| formula | symmetry | functional | remark | result |
|---|---|---|---|---|
| SmMn2Ga2 | I4/mmm | HSE | not the ground state | computed band gap 0.00 eV |
| Mg2Al2S2Se3 | P-3m1 | rev-vdW-DF2 | - | CBM effective mass 0.20 m_e |
| BaMgMnO4 | I4mm | GGA-PBEsol | doubtful: it relaxed to a cell whose proportions differ from the given one's by over 8% | net spin moment 0.00 Bohr magnetons per atom |
| Ga3AlPSb3 | R3m | HSE | - | D(E) averaged from about 0.2 eV below to about 0.2 eV above EF 0.020 states/eV per atom |